Relaxed structures from a DFT study of these cases:
- SiH3(NSi2H6) adsorbed on a full inhibitor layer of butanethiol (bound by BuSH → C4H9S* + ½ H2; 6.1 per nm²) on bare Cu(111)
- the reaction SiH3(NSi2H6) → SiH2(NSi2H6)* + H* at a full inhibitor layer of butanethiol (bound by BuSH → C4H9S* + ½ H2; 6.1 per nm²) on bare Cu(111)
- the reaction SiH3(NSi2H6) → SiH3* + NSi2H6* at a full inhibitor layer of butanethiol (bound by BuSH → C4H9S* + ½ H2; 6.1 per nm²) on bare Cu(111)
- the reaction [C4H9S]* + SiH3(NSi2H6) → NSi2H6* + [C4H9S]SiH3 at a full inhibitor layer of butanethiol (bound by BuSH → C4H9S* + ½ H2; 6.1 per nm²) on bare Cu(111)
- SiH3(NSi2H6) adsorbed on a full inhibitor layer of butanethiol (bound by BuSH → C4H9S* + ½ H2; 6.1 per nm²), less one molecule per cell, on bare Cu(111)
- the reaction SiH3(NSi2H6) → SiH2(NSi2H6)* + H* at a full inhibitor layer of butanethiol (bound by BuSH → C4H9S* + ½ H2; 6.1 per nm²), less one molecule per cell, on bare Cu(111)
- the reaction SiH3(NSi2H6) → SiH3* + NSi2H6* at a full inhibitor layer of butanethiol (bound by BuSH → C4H9S* + ½ H2; 6.1 per nm²), less one molecule per cell, on bare Cu(111)
- the reaction [C4H9S]* + SiH3(NSi2H6) → NSi2H6* + [C4H9S]SiH3 at a full inhibitor layer of butanethiol (bound by BuSH → C4H9S* + ½ H2; 6.1 per nm²), less one molecule per cell, on bare Cu(111)

They can include metastable forms and reference structures, such as a clean host or a free molecule. Learned potentials proposed many of the starting structures, and made any amorphous part.

A slab (C36Cu108H90NS9Si3), relaxed in r2SCAN+rVV10 with the first 54 atoms held:
247
Lattice="13.0813 0 0 -6.5407 11.3288 0 0 0 32.5" pbc="T T F"
Cu 2.907 0 6
Cu 7.267 0 6
Cu 11.628 0 6
Cu 0.727 1.259 6
Cu 5.087 1.259 6
Cu 9.448 1.259 6
Cu -1.454 2.518 6
Cu 2.907 2.518 6
Cu 7.267 2.518 6
Cu 0.727 3.776 6
Cu 5.087 3.776 6
Cu 9.448 3.776 6
Cu -1.454 5.035 6
Cu 2.907 5.035 6
Cu 7.267 5.035 6
Cu -3.634 6.294 6
Cu 0.727 6.294 6
Cu 5.087 6.294 6
Cu -1.454 7.553 6
Cu 2.907 7.553 6
Cu 7.267 7.553 6
Cu -3.634 8.811 6
Cu 0.727 8.811 6
Cu 5.087 8.811 6
Cu -5.814 10.07 6
Cu -1.453 10.07 6
Cu 2.907 10.07 6
Cu 1.454 0 8.056
Cu 5.814 0 8.056
Cu 10.174 0 8.056
Cu -0.727 1.259 8.056
Cu 3.634 1.259 8.056
Cu 7.994 1.259 8.056
Cu 1.454 2.518 8.056
Cu 5.814 2.518 8.056
Cu 10.174 2.518 8.056
Cu -0.727 3.776 8.056
Cu 3.634 3.776 8.056
Cu 7.994 3.776 8.056
Cu -2.907 5.035 8.056
Cu 1.454 5.035 8.056
Cu 5.814 5.035 8.056
Cu -0.727 6.294 8.056
Cu 3.634 6.294 8.056
Cu 7.994 6.294 8.056
Cu -2.907 7.553 8.056
Cu 1.454 7.553 8.056
Cu 5.814 7.553 8.056
Cu -5.087 8.811 8.056
Cu -0.727 8.811 8.056
Cu 3.634 8.811 8.056
Cu -2.907 10.07 8.056
Cu 1.454 10.07 8.056
Cu 5.814 10.07 8.056
Cu 2.164 1.245 10.135
Cu 6.523 1.244 10.135
Cu 10.883 1.244 10.136
Cu -0.008 2.51 10.094
Cu 4.353 2.511 10.094
Cu 8.712 2.51 10.094
Cu 2.175 3.754 10.096
Cu 6.535 3.754 10.096
Cu 10.896 3.753 10.094
Cu -0.017 5.02 10.135
Cu 4.343 5.021 10.136
Cu 8.703 5.02 10.134
Cu -2.188 6.287 10.092
Cu 2.172 6.286 10.094
Cu 6.533 6.287 10.095
Cu -0.005 7.53 10.095
Cu 4.355 7.53 10.096
Cu 8.715 7.531 10.095
Cu -2.198 8.797 10.135
Cu 2.163 8.796 10.135
Cu 6.523 8.797 10.135
Cu -4.368 10.064 10.094
Cu -0.008 10.063 10.093
Cu 4.353 10.063 10.094
Cu -2.185 11.307 10.096
Cu 2.175 11.306 10.095
Cu 6.535 11.306 10.095
Cu 0.73 1.252 12.148
Cu -1.447 2.555 12.145
Cu 2.915 2.557 12.146
Cu 7.273 2.556 12.145
Cu 0.733 3.722 12.145
Cu 5.094 3.723 12.146
Cu 9.455 3.719 12.141
Cu -1.455 5.028 12.148
Cu 7.27 5.028 12.15
Cu -3.627 6.335 12.141
Cu 0.733 6.332 12.146
Cu 5.094 6.332 12.147
Cu -1.447 7.498 12.144
Cu 2.913 7.498 12.145
Cu 7.274 7.499 12.145
Cu -3.633 8.805 12.149
Cu 0.728 8.804 12.149
Cu 5.088 8.804 12.149
Cu -5.807 10.109 12.146
Cu -1.447 10.109 12.144
Cu 2.913 10.108 12.146
Cu -3.626 11.275 12.145
Cu 0.733 11.274 12.144
Cu 5.093 11.275 12.145
Cu 5.088 1.252 12.151
Cu 9.447 1.25 12.151
Cu 2.908 5.028 12.151
S 3.561 1.253 13.922
S 7.918 1.252 13.921
S 12.291 1.253 13.918
S 1.385 5.03 13.92
S 5.75 5.03 13.922
S 10.087 5.029 13.914
S -0.8 8.805 13.919
S 3.564 8.805 13.92
S 7.923 8.806 13.921
H -1.197 5.93 15.237
H -3.365 9.707 15.25
H 0.993 9.705 15.248
H 5.353 9.715 15.248
H 0.993 0.373 15.276
H 5.353 0.378 15.273
H 9.713 0.379 15.268
H 1.002 2.143 15.255
H 5.352 2.149 15.258
H 9.712 2.149 15.251
H -1.189 4.16 15.251
H 3.182 4.17 15.275
H 7.545 4.169 15.277
C -1.826 5.043 15.348
H 3.164 5.941 15.261
H 7.527 5.939 15.264
H -3.357 7.937 15.264
H 1.003 7.934 15.258
H 5.368 7.944 15.263
C 0.363 1.263 15.365
C 4.719 1.264 15.366
C 9.079 1.264 15.362
C 2.539 5.05 15.368
C 6.902 5.048 15.371
C -3.994 8.82 15.36
C 0.365 8.817 15.356
C 4.727 8.825 15.359
C -2.611 5.052 16.646
H 3.26 0.406 16.686
H 7.624 0.407 16.686
H 11.979 0.417 16.686
C -0.43 1.283 16.658
C 3.928 1.275 16.661
C 8.291 1.277 16.658
H -1.078 2.167 16.674
H 3.276 2.156 16.681
H 7.637 2.157 16.678
H 1.086 4.172 16.679
H 5.457 4.171 16.693
H 9.814 4.174 16.681
C 1.742 5.051 16.658
C 6.11 5.051 16.665
H -3.276 5.924 16.662
H 1.075 5.922 16.671
H 5.443 5.922 16.682
H -1.082 7.946 16.68
H 3.287 7.951 16.69
H 7.641 7.952 16.688
C -4.781 8.828 16.657
C -0.42 8.82 16.654
C 3.942 8.83 16.657
H -5.443 9.702 16.675
H -1.081 9.695 16.677
H 3.277 9.702 16.677
H -1.054 5.947 17.83
H 1.148 7.956 17.849
H 5.497 9.723 17.848
H 1.113 0.396 17.868
H 5.477 0.391 17.868
H 9.844 0.398 17.862
C 0.463 1.277 17.895
C 4.821 1.269 17.898
C 9.186 1.274 17.894
H 1.135 2.142 17.861
H 5.489 2.138 17.867
H 9.851 2.145 17.861
H -1.044 4.201 17.852
H 3.298 4.196 17.874
H 7.676 4.198 17.872
C -1.71 5.07 17.876
C 2.623 5.06 17.903
C 7.006 5.065 17.9
H 3.272 5.943 17.884
H 7.659 5.944 17.863
H -3.221 7.968 17.867
H 5.515 7.977 17.854
C -3.885 8.839 17.892
C 0.476 8.821 17.887
C 4.845 8.843 17.887
H -3.226 9.714 17.853
H 1.127 9.702 17.861
C -0.329 1.292 19.196
C 4.029 1.275 19.199
C 8.397 1.278 19.196
H 1.18 4.15 19.247
C 1.819 5.037 19.197
C -2.492 5.084 19.182
C 6.216 5.065 19.203
H -3.154 5.953 19.239
C -4.675 8.848 19.194
C -0.31 8.801 19.191
C 4.063 8.84 19.194
H 3.38 0.397 19.269
H 7.749 0.399 19.267
H 12.097 0.419 19.27
H -0.963 2.182 19.263
H 3.388 2.159 19.268
H 7.756 2.162 19.266
H 5.582 4.177 19.279
H 9.968 4.189 19.285
H 1.167 5.913 19.276
H 5.563 5.939 19.268
H -0.929 7.901 19.265
H 3.436 7.947 19.278
H 7.773 7.96 19.279
H -5.331 9.722 19.252
H -0.98 9.663 19.266
H 3.403 9.709 19.264
H -1.819 5.123 20.041
H 0.332 1.289 20.066
H 4.689 1.272 20.069
H 9.059 1.276 20.064
H 2.472 5.025 20.072
H 6.88 5.077 20.071
H 0.357 8.82 20.056
H -4.013 8.869 20.062
H 4.734 8.859 20.056
H -2.354 7.414 21.523
H 1.905 7.703 21.538
H 0.025 3.94 21.6
N -0.153 6.392 22.617
H -0.76 8.921 22.563
H -2.042 4.61 22.678
Si -0.56 4.709 22.726
H 2.327 5.633 22.726
Si 1.511 6.874 22.704
Si -1.41 7.589 22.654
H -2.186 7.519 23.918
H 1.782 7.653 23.939
H -0.075 4.116 23.998

A slab (C36Cu108H90NS9Si3), relaxed in r2SCAN+rVV10 with the first 54 atoms held:
247
Lattice="13.0813 0 0 -6.5407 11.3288 0 0 0 32.5" pbc="T T F"
Cu 2.907 0 6
Cu 7.267 0 6
Cu 11.628 0 6
Cu 0.727 1.259 6
Cu 5.087 1.259 6
Cu 9.448 1.259 6
Cu -1.454 2.518 6
Cu 2.907 2.518 6
Cu 7.267 2.518 6
Cu 0.727 3.776 6
Cu 5.087 3.776 6
Cu 9.448 3.776 6
Cu -1.454 5.035 6
Cu 2.907 5.035 6
Cu 7.267 5.035 6
Cu -3.634 6.294 6
Cu 0.727 6.294 6
Cu 5.087 6.294 6
Cu -1.454 7.553 6
Cu 2.907 7.553 6
Cu 7.267 7.553 6
Cu -3.634 8.811 6
Cu 0.727 8.811 6
Cu 5.087 8.811 6
Cu -5.814 10.07 6
Cu -1.453 10.07 6
Cu 2.907 10.07 6
Cu 1.454 0 8.056
Cu 5.814 0 8.056
Cu 10.174 0 8.056
Cu -0.727 1.259 8.056
Cu 3.634 1.259 8.056
Cu 7.994 1.259 8.056
Cu 1.454 2.518 8.056
Cu 5.814 2.518 8.056
Cu 10.174 2.518 8.056
Cu -0.727 3.776 8.056
Cu 3.634 3.776 8.056
Cu 7.994 3.776 8.056
Cu -2.907 5.035 8.056
Cu 1.454 5.035 8.056
Cu 5.814 5.035 8.056
Cu -0.727 6.294 8.056
Cu 3.634 6.294 8.056
Cu 7.994 6.294 8.056
Cu -2.907 7.553 8.056
Cu 1.454 7.553 8.056
Cu 5.814 7.553 8.056
Cu -5.087 8.811 8.056
Cu -0.727 8.811 8.056
Cu 3.634 8.811 8.056
Cu -2.907 10.07 8.056
Cu 1.454 10.07 8.056
Cu 5.814 10.07 8.056
Cu 2.167 1.25 10.131
Cu 6.527 1.249 10.131
Cu 10.888 1.25 10.131
Cu -0.002 2.517 10.091
Cu 4.358 2.517 10.091
Cu 8.719 2.516 10.091
Cu 2.18 3.758 10.092
Cu 6.54 3.757 10.092
Cu 10.9 3.757 10.092
Cu -0.013 5.026 10.131
Cu 4.347 5.026 10.131
Cu 8.707 5.026 10.13
Cu -2.182 6.293 10.09
Cu 2.178 6.293 10.091
Cu 6.538 6.293 10.091
Cu 0 7.534 10.092
Cu 4.36 7.534 10.092
Cu 8.72 7.534 10.091
Cu -2.193 8.802 10.13
Cu 2.168 8.802 10.131
Cu 6.527 8.802 10.13
Cu -4.363 10.07 10.09
Cu -0.002 10.069 10.09
Cu 4.358 10.069 10.091
Cu -2.181 11.31 10.092
Cu 2.18 11.31 10.092
Cu 6.54 11.311 10.092
Cu 0.733 1.253 12.143
Cu 5.093 1.252 12.143
Cu 9.454 1.252 12.144
Cu -1.444 2.558 12.143
Cu 2.916 2.558 12.143
Cu 7.277 2.557 12.143
Cu 0.736 3.722 12.14
Cu 5.096 3.722 12.14
Cu 9.457 3.721 12.14
Cu -1.448 5.029 12.141
Cu 2.913 5.029 12.143
Cu 7.273 5.028 12.143
Cu -3.624 6.335 12.141
Cu 0.736 6.334 12.143
Cu 5.097 6.334 12.143
Cu -1.445 7.498 12.14
Cu 2.916 7.498 12.141
Cu 7.277 7.497 12.139
Cu -3.628 8.805 12.141
Cu 0.733 8.805 12.142
Cu 5.094 8.805 12.143
Cu -5.804 10.111 12.141
Cu -1.444 10.11 12.142
Cu 2.917 10.11 12.143
Cu -3.624 11.275 12.14
Cu 0.736 11.274 12.14
Cu 5.096 11.275 12.141
S 3.568 1.252 13.912
S 7.931 1.251 13.912
S 12.29 1.251 13.913
S 1.392 5.028 13.912
S 5.75 5.027 13.912
S 10.107 5.029 13.909
S -0.79 8.802 13.91
S 3.572 8.804 13.913
S 7.925 8.804 13.909
H 5.36 2.148 15.246
H -1.179 4.148 15.249
H -1.174 5.919 15.237
H 7.542 5.92 15.249
H -3.353 7.927 15.241
H -3.361 9.698 15.239
H 1.008 9.685 15.245
H 5.37 9.688 15.247
H 1.007 0.372 15.251
H 5.366 0.377 15.253
H 9.731 0.383 15.255
H 0.999 2.143 15.251
H 9.717 2.154 15.25
H 7.547 4.149 15.253
H 3.188 4.152 15.256
C -1.809 5.036 15.347
H 3.181 5.923 15.25
H 1.002 7.914 15.251
H 5.361 7.917 15.257
C -3.989 8.81 15.345
C 0.37 1.254 15.355
C 4.73 1.261 15.353
C 9.091 1.264 15.356
C 2.552 5.036 15.356
C 6.912 5.033 15.355
C 0.373 8.802 15.351
C 4.733 8.806 15.356
C -2.593 5.047 16.646
C -4.769 8.808 16.646
C -0.414 8.81 16.648
H 3.286 0.387 16.68
H 7.653 0.38 16.682
H 12.011 0.372 16.68
C -0.415 1.251 16.653
C 3.946 1.263 16.652
C 8.305 1.261 16.653
H -1.079 2.123 16.68
H 3.285 2.138 16.677
H 7.637 2.13 16.676
H 1.107 4.16 16.68
H 5.467 4.158 16.681
H 9.819 4.179 16.674
C 1.765 5.037 16.653
C 6.127 5.034 16.654
H -3.243 5.929 16.672
H 1.102 5.91 16.675
H 5.467 5.909 16.68
H -1.078 7.938 16.677
H 7.656 7.93 16.677
H 3.279 7.95 16.683
C 3.948 8.818 16.654
H -5.433 9.681 16.675
H -1.07 9.689 16.67
H 3.298 9.701 16.678
H 5.513 0.394 17.846
H 1.146 2.13 17.849
H 5.506 2.141 17.848
H -1.045 4.151 17.844
H -1.015 5.898 17.841
H 7.692 5.907 17.849
H -3.192 7.946 17.83
H -3.208 9.693 17.834
H 1.159 9.675 17.837
H 5.519 9.679 17.85
H 1.15 0.383 17.851
H 9.876 0.408 17.853
C 0.487 1.255 17.885
C 4.848 1.265 17.883
C 9.204 1.273 17.886
H 9.855 2.155 17.851
H 3.325 4.171 17.859
H 7.689 4.16 17.85
C -1.691 5.036 17.877
C 2.662 5.044 17.887
C 7.029 5.034 17.885
H 3.322 5.919 17.851
H 1.132 7.929 17.861
H 5.502 7.932 17.853
C -3.861 8.813 17.871
C 0.484 8.813 17.881
C 4.849 8.812 17.886
C -0.298 1.255 19.191
C 4.065 1.26 19.189
C 8.417 1.266 19.191
H 9.927 4.198 19.248
C 1.871 5.049 19.189
C 6.245 5.036 19.191
C -2.476 5.054 19.181
C -4.633 8.803 19.183
C -0.304 8.845 19.185
C 4.064 8.822 19.191
H -0.933 9.738 19.242
H 3.426 0.375 19.263
H 7.784 0.376 19.264
H 12.14 0.373 19.264
H -0.942 2.136 19.263
H 3.416 2.138 19.263
H 7.762 2.139 19.261
H 1.228 4.167 19.264
H 5.6 4.156 19.265
H 1.225 5.929 19.255
H 5.603 5.919 19.264
H -3.084 5.96 19.265
H 3.41 7.948 19.265
H 7.822 7.91 19.269
H -0.962 7.975 19.273
H -5.29 9.674 19.265
H 3.429 9.711 19.262
H -1.809 5.017 20.045
H -3.953 8.819 20.038
H 0.369 1.255 20.056
H 4.732 1.263 20.054
H 9.082 1.275 20.057
H 6.913 5.036 20.055
H 2.533 5.057 20.059
H 0.362 8.848 20.051
H 4.729 8.817 20.057
H -0.104 6.541 21.526
H -2.421 10.071 21.487
H 8.795 6.241 21.561
N -2.279 7.651 22.599
H -4.777 8.371 22.61
H -1.666 5.129 22.724
Si -1.016 6.465 22.694
Si -3.938 7.148 22.682
Si -1.879 9.338 22.658
H -0.398 9.443 22.663
H -0.205 6.637 23.926
H -2.415 9.976 23.887
H 8.857 6.438 23.956

A slab (C32Cu108H81NS8Si3), relaxed in r2SCAN+rVV10 with the first 54 atoms held:
233
Lattice="13.0813 0 0 -6.5407 11.3288 0 0 0 30" pbc="T T F"
Cu 2.907 0 6
Cu 7.267 0 6
Cu 11.628 0 6
Cu 0.727 1.259 6
Cu 5.087 1.259 6
Cu 9.448 1.259 6
Cu -1.454 2.518 6
Cu 2.907 2.518 6
Cu 7.267 2.518 6
Cu 0.727 3.776 6
Cu 5.087 3.776 6
Cu 9.448 3.776 6
Cu -1.454 5.035 6
Cu 2.907 5.035 6
Cu 7.267 5.035 6
Cu -3.634 6.294 6
Cu 0.727 6.294 6
Cu 5.087 6.294 6
Cu -1.454 7.553 6
Cu 2.907 7.553 6
Cu 7.267 7.553 6
Cu -3.634 8.811 6
Cu 0.727 8.811 6
Cu 5.087 8.811 6
Cu -5.814 10.07 6
Cu -1.453 10.07 6
Cu 2.907 10.07 6
Cu 1.454 0 8.056
Cu 5.814 0 8.056
Cu 10.174 0 8.056
Cu -0.727 1.259 8.056
Cu 3.634 1.259 8.056
Cu 7.994 1.259 8.056
Cu 1.454 2.518 8.056
Cu 5.814 2.518 8.056
Cu 10.174 2.518 8.056
Cu -0.727 3.776 8.056
Cu 3.634 3.776 8.056
Cu 7.994 3.776 8.056
Cu -2.907 5.035 8.056
Cu 1.454 5.035 8.056
Cu 5.814 5.035 8.056
Cu -0.727 6.294 8.056
Cu 3.634 6.294 8.056
Cu 7.994 6.294 8.056
Cu -2.907 7.553 8.056
Cu 1.454 7.553 8.056
Cu 5.814 7.553 8.056
Cu -5.087 8.811 8.056
Cu -0.727 8.811 8.056
Cu 3.634 8.811 8.056
Cu -2.907 10.07 8.056
Cu 1.454 10.07 8.056
Cu 5.814 10.07 8.056
Cu 6.527 1.242 10.131
Cu 10.887 1.245 10.134
Cu 2.169 1.252 10.137
Cu -0.01 2.504 10.073
Cu 4.358 2.528 10.12
Cu 8.717 2.518 10.1
Cu 2.185 3.749 10.091
Cu 6.521 3.744 10.107
Cu 10.894 3.754 10.104
Cu -0.038 5.025 10.091
Cu 4.359 5.025 10.108
Cu 8.723 5.022 10.099
Cu -2.184 6.3 10.096
Cu 2.183 6.3 10.092
Cu 6.52 6.303 10.104
Cu -0.009 7.542 10.08
Cu 4.358 7.521 10.122
Cu 8.715 7.537 10.09
Cu -2.191 8.803 10.139
Cu 2.17 8.798 10.137
Cu 6.527 8.807 10.139
Cu -4.361 10.066 10.095
Cu 0.001 10.061 10.096
Cu 4.362 10.06 10.093
Cu -2.179 11.318 10.093
Cu 2.182 11.309 10.092
Cu 6.545 11.311 10.101
Cu 5.087 1.287 12.147
Cu 9.449 1.255 12.144
Cu -1.435 2.558 12.141
Cu 0.725 3.8 12.083
Cu 2.867 5.027 12.093
Cu 7.288 5.026 12.056
Cu -3.617 6.311 12.13
Cu 0.728 6.251 12.092
Cu -3.623 8.793 12.149
Cu -1.45 10.132 12.14
Cu 2.911 10.103 12.133
Cu 5.092 11.247 12.137
Cu -3.633 11.278 12.13
Cu 0.734 11.257 12.131
Cu 0.724 1.287 12.151
Cu 2.874 2.603 12.191
Cu 7.263 2.573 12.153
Cu 9.458 3.74 12.172
Cu 5.089 3.79 12.226
Cu -1.437 5.041 12.156
Cu 5.093 6.27 12.223
Cu -1.431 7.497 12.166
Cu 2.878 7.451 12.19
Cu 7.272 7.475 12.152
Cu 0.729 8.763 12.154
Cu 5.09 8.767 12.156
Cu -5.803 10.113 12.152
S 12.268 1.186 13.904
S 3.566 1.266 13.893
S 7.907 1.251 13.893
S 3.555 8.802 13.899
S 7.946 8.791 13.907
S -0.781 8.895 13.914
S 10.187 4.934 13.979
S 5.12 5.037 14.155
H 7.359 5.88 14.518
H 7.31 4.113 14.605
H -0.899 3.785 14.716
C 6.801 5.029 14.92
H 1.317 4.205 14.974
H -0.577 6.338 14.977
H 0.993 0.269 15.212
H 9.6 2.305 15.222
H 5.168 2.428 15.237
C -1.591 4.466 15.212
H 1.919 5.828 15.238
H 5.437 9.471 15.243
H 1.019 9.865 15.188
H 9.739 0.541 15.283
H 5.44 0.672 15.272
C 0.348 1.14 15.346
H 0.973 2.033 15.276
H 5.144 7.72 15.324
H -3.424 7.862 15.317
H -3.328 9.63 15.258
C 9.038 1.376 15.352
C 4.683 1.455 15.355
H 0.959 8.109 15.372
C 4.67 8.704 15.374
C -4.009 8.784 15.379
C 0.353 9.018 15.372
C 1.551 4.936 15.755
C -0.887 5.673 15.791
H -2.112 3.913 16
H 2.38 4.535 16.342
C 6.769 5.108 16.435
H -1.598 6.236 16.406
C -0.432 1.098 16.646
C 3.891 1.363 16.645
C 8.241 1.354 16.641
H 11.894 1.892 16.643
H 7.505 2.166 16.635
H 8.705 4.207 16.629
C 0.336 5.262 16.615
H 8.744 5.947 16.551
H 3.393 9.882 16.635
H -0.993 10.115 16.637
H 12.097 0.153 16.714
H 3.366 0.401 16.683
H 7.665 0.424 16.692
H 3.117 2.138 16.651
H 7.535 8.059 16.698
H 3.063 8.16 16.689
H -1.197 8.378 16.709
C -4.816 8.875 16.661
C 3.873 8.895 16.652
C -0.442 9.168 16.655
H -5.397 9.805 16.656
H 6.205 4.261 16.843
H 6.239 6.013 16.756
C 8.194 5.106 16.988
H 0.072 4.405 17.249
H 0.584 6.083 17.298
H 9.914 0.71 17.833
H 5.577 0.766 17.845
H 0.999 2.223 17.785
H 5.274 2.488 17.85
H 5.606 9.425 17.822
H -3.16 9.602 17.832
H 1.245 0.495 17.858
C 0.468 1.267 17.865
C 4.776 1.512 17.879
C 9.131 1.474 17.876
H 9.652 2.439 17.853
H -3.404 7.872 17.939
H 1.006 8.163 17.882
C -3.935 8.831 17.907
C 4.733 8.768 17.907
C 0.445 9.103 17.895
H 1.199 9.895 17.851
H 5.13 7.747 17.971
H 2.827 6.236 18.208
C 8.264 5.172 18.506
H 9.298 5.163 18.86
H 7.793 6.084 18.881
H 7.751 4.321 18.962
H 1.975 4.175 19.107
H 5.126 4.763 19.055
H 3.51 0.396 19.246
C -0.304 1.217 19.175
C 8.352 1.339 19.178
C 4 1.373 19.182
H -1.056 2.01 19.216
H 7.55 2.078 19.237
C -4.726 9.027 19.195
C 3.969 9.107 19.181
C -0.345 9.206 19.193
H -5.203 10.01 19.217
H -0.905 10.144 19.243
H 3.611 10.14 19.162
H 12.254 0.263 19.288
H 7.89 0.352 19.26
H 3.221 2.135 19.259
H 7.563 8.28 19.291
H -1.065 8.388 19.276
H 3.092 8.465 19.3
Si 2.282 5.592 19.427
H 1.034 6.278 19.853
H 0.358 1.338 20.035
H 9 1.476 20.047
H 4.657 1.473 20.05
H -4.083 8.948 20.074
H 4.595 8.986 20.068
H 0.313 9.162 20.064
Si 5.066 5.301 20.437
H 5.955 6.487 20.547
N 3.414 5.728 20.734
H 5.555 4.27 21.387
H 2.428 7.809 22.07
Si 2.927 6.421 22.244
H 1.851 5.622 22.882
H 4.117 6.438 23.132
